We ran WC on hexagonal TaRu5 intermetallic in P-62m and found that its density of states N(E) averaged over approximately EF ± 0.2 eV is 1.050 states/eV per atom.
When InBSb2 in P-4m2 is calculated with LDA, the density of states N(E) averaged over approximately EF ± 0.2 eV is 0.109 states/eV per atom.
When tetragonal WZnAl2 intermetallic in I-4m2 (external pressure of 5 GPa) is calculated with rMS-RPBEl, the density of states N(E) averaged over approximately EF ± 0.2 eV is 0.131 states/eV per atom.
We ran r2SCAN on tetragonal strontium iridium gallium germanide (Sr2Ir2GaGe) in P4mm and found that its density of states N(E) averaged over approximately EF ± 0.2 eV is 0.484 states/eV per atom.
We ran HSE06 on tetragonal scandium zirconium mercury nitride (ScZr2HgN) in P4/mmm and found that its density of states N(E) averaged over approximately EF ± 0.2 eV is 0.425 states/eV per atom, its GH is 91.32 GPa, its E_Hill is 226.9 GPa, its C11 is 298.8 GPa, its C12 is 87.71 GPa and its C13 is 74.65 GPa.
When cubic SbRh3 in Pm-3m (+2.4% equibiaxial strain in (001)) is calculated with r2SCAN, the density of states N(E) averaged over approximately EF ± 0.2 eV is 0.529 states/eV per atom, the mean Fermi velocity ⟨vF⟩ is 3.427 10⁵ m/s, the strain energy is 17.76 meV atom⁻¹ and the mean biaxial stress (tension positive) is 7.493 GPa.
When TiNbN in P4/nmm is calculated with r2SCAN+rVV10, the density of states N(E) averaged over approximately EF ± 0.2 eV is 0.408 states/eV per atom.
We ran SOGGA on cubic YCu5 intermetallic in F-43m and found that its density of states N(E) averaged over approximately EF ± 0.2 eV is 0.553 states/eV per atom.
When tetragonal ZrCo3Al2 intermetallic in P4/mmm is calculated with mBEEF, the density of states N(E) averaged over approximately EF ± 0.2 eV is 0.497 states/eV per atom.
When rhombohedral magnesium scandium oxide (MgSc2O) in R-3m is calculated with vdW-DF, the density of states N(E) averaged over approximately EF ± 0.2 eV is 0.710 states/eV per atom and the mean Fermi velocity ⟨vF⟩ is 2.574 10⁵ m/s.
We ran r2SCAN-L on orthorhombic YNi3Zn2 intermetallic in Cmmm and found that its density of states N(E) averaged over approximately EF ± 0.2 eV is 0.663 states/eV per atom.
We ran r2SCAN on tetragonal Ga3PAs2 in I4/mmm (cell parameters taken from In3PAs2) and found that its density of states N(E) averaged over approximately EF ± 0.2 eV is 0.610 states/eV per atom.
We ran rev-vdW-DF2 on B2 VRu in Pm-3m and found that its density of states N(E) averaged over approximately EF ± 0.2 eV is 1.669 states/eV per atom and its mean Fermi velocity ⟨vF⟩ is 2.964 10⁵ m/s.
We ran LDA on tetragonal Rh4Ni intermetallic in I4/m (external pressure of 10 GPa) and found that its density of states N(E) averaged over approximately EF ± 0.2 eV is 1.367 states/eV per atom.
We ran HSE06 on rhombohedral chromium lead sulfide (CrPbS2) in R-3m and found that its density of states N(E) averaged over approximately EF ± 0.2 eV is 0.229 states/eV per atom, its spin polarization around the Fermi energy is 45.47 % and its highest spin magnetic moment among all atomic sites is 2.958 μ_B.
We ran LDA on tetragonal Pd3Sn intermetallic in I4/mmm and found that its density of states N(E) averaged over approximately EF ± 0.2 eV is 0.355 states/eV per atom and its mean Fermi velocity ⟨vF⟩ is 7.749 10⁵ m/s.
We ran rSCAN on tetragonal ZrNbFe2 intermetallic in P4/mmm and found that its density of states N(E) averaged over approximately EF ± 0.2 eV is 0.812 states/eV per atom, its mean Fermi velocity ⟨vF⟩ is 3.757 10⁵ m/s, its spin polarization around the Fermi energy is 8.33 % and its highest spin magnetic moment among all atomic sites is 1.638 μ_B.
We ran LDA on ZrAs in R3m and found that its density of states N(E) averaged over approximately EF ± 0.2 eV is 0.261 states/eV per atom and its mean Fermi velocity ⟨vF⟩ is 3.410 10⁵ m/s.
We ran SCAN+rVV10 on orthorhombic Mo5Ru3 intermetallic in Cmmm and found that its density of states N(E) averaged over approximately EF ± 0.2 eV is 0.961 states/eV per atom.
When LaYS2 in R-3m is calculated with r2SCAN+rVV10, the density of states N(E) averaged over approximately EF ± 0.2 eV is 0.487 states/eV per atom, the mean Fermi velocity ⟨vF⟩ is 6.543 10⁵ m/s, the direction-averaged Drude plasma frequency is 5.673 eV, the intraband plasma energy for polarisation parallel to the basal plane is 5.614 eV, the ħω_p,c is 5.788 eV and the direction-averaged resistivity scaling figure of merit (ρ0λ) is 12.37 10⁻¹⁶ Ω m².
When CaYS2 in P63/mmc is calculated with PBEsol, the density of states N(E) averaged over approximately EF ± 0.2 eV is 0.335 states/eV per atom, the GH is 47.31 GPa, the E_Hill is 118.0 GPa, the C11 is 133.8 GPa, the C12 is 45.47 GPa and the C13 is 50.36 GPa.
When YNiRh in P-6m2 is calculated with BEEF-vdW (remark: doubtful: the average over energy may be far from the value at the Fermi level itself, and can even change the other way), the density of states N(E) averaged over approximately EF ± 0.2 eV is 0.451 states/eV per atom.
When kotulskite (PdTe) in P63/mmc (+0.5% equibiaxial strain in (0001)) is calculated with rev-vdW-DF2, the density of states N(E) averaged over approximately EF ± 0.2 eV is 0.544 states/eV per atom, the mean Fermi velocity ⟨vF⟩ is 5.584 10⁵ m/s, the strain energy is 0.550 meV atom⁻¹ and the mean biaxial stress (tension positive) is 0.718 GPa.
When triclinic TaMoW8 intermetallic in P-1 is calculated with HSE06, the density of states N(E) averaged over approximately EF ± 0.2 eV is 0.304 states/eV per atom.
We ran optB88-vdW on orthorhombic lanthanum hafnium carbide (LaHfC) in Pmmn and found that its density of states N(E) averaged over approximately EF ± 0.2 eV is 0.922 states/eV per atom.
When orthorhombic Tl2Au4SbBi in Fmmm is calculated with LDA (remark: doubtful), the density of states N(E) averaged over approximately EF ± 0.2 eV is 0.426 states/eV per atom.
We ran SCAN on cubic Cu2Ag intermetallic in Fd-3m (cell parameters taken from Cu2In) and found that its density of states N(E) averaged over approximately EF ± 0.2 eV is 0.312 states/eV per atom.
When tetragonal PdNiAgSn intermetallic in I-4m2 (cell parameters taken from PdNiCuSn) is calculated with HSEsol, the density of states N(E) averaged over approximately EF ± 0.2 eV is 0.322 states/eV per atom and the highest spin magnetic moment among all atomic sites is 0.083 μ_B.
When trigonal PtPbS3Te in P3m1 is calculated with rVV10, the density of states N(E) averaged over approximately EF ± 0.2 eV is 0.409 states/eV per atom, the GH is 11.40 GPa, the E_Hill is 31.32 GPa, the C11 is 93.79 GPa, the C12 is 46.50 GPa and the C13 is 21.29 GPa.
We ran HSE06 on orthorhombic hafnium gallium nitride (Hf3GaN2) in Immm and found that its density of states N(E) averaged over approximately EF ± 0.2 eV is 0.223 states/eV per atom.
We ran OFR2 on tetragonal Ba2CaAl intermetallic in P4/mmm (cell parameters taken from Sr2CaAl) and found that its density of states N(E) averaged over approximately EF ± 0.2 eV is 0.837 states/eV per atom.
We ran HSE06 on trigonal titanium aluminum silicide (TiAlSi) in P3212 and found that its density of states N(E) averaged over approximately EF ± 0.2 eV is 0.470 states/eV per atom.